Simulation summary

RbIn2ClBr2 in I4/mmm, at the lattice parameters of KIn2ClBr2
functional: GW (G0W0@r2SCAN)
theoretical band gap: 2.90 eV

KVF2Cl2 in P4/mmm
functional: r2SCAN+SOC
theoretical band gap: 0.00 eV